Calculations on orthorhombic Cu₃Ni₃Sb₂ (Fmmm, No. 69) with DFT (PBEsol) yield a formation energy per atom of -0.05 eV/atom.
Calculations on a neutral missing Se atom (site 2 of 2) in trigonal Pt₃S₂Se₂Te₂ (P3m1, No. 156) (36-atom cell, from the pure elements) with MACE-MPA-0 (machine-learned potential) (remark: doubtful: it includes the strain energy of another functional's geometry) yield an E_form of 1.60 eV.
Calculations on monoclinic ZrTaW₂C₄ (P2₁/m, No. 11) with optB88-vdW yield a density of states within about 0.4 eV of the Fermi energy of 0.259 states/eV per atom.
With SOGGA, we obtain for cubic ScPtNiSn (F4̄3m, No. 216) a density of states within about 0.2 eV of the Fermi energy of 0.585 states/eV per atom and a mean carrier speed at the Fermi energy of 4.605 10⁵ m/s.